When BaCaSn2O6 [P4/mmm] (-0.8% biaxial strain in the (001) plane) is calculated with rigid-ion Morse (force field), the ΔE vs. the undeformed cell is 1.775 meV atom⁻¹ and the mean in-plane stress σ_∥ (positive = tensile) is -2.697 GPa. When Eu2STe [P4/mmm, no. 123] (+1% strain applied along the [001] axis) is calculated with MACE-MPA-0 (machine-learned potential), the ΔE vs. the undeformed cell is 0.906 meV atom⁻¹ and the uniaxial stress (tension positive) is 0.933 GPa.